DFT results

According to HSE03, AgCuS [P63/mmc] (on the lattice of NaCuS) has a DOS within ~0.2 eV of EF of 0.044 states/eV per atom.

According to LDA, TiPt₆Pd [P4/mmm, no. 123] (+2% biaxial strain in the (001) plane, other dimensions held) has a DOS within ~0.2 eV of EF of 1.005 states/eV per atom.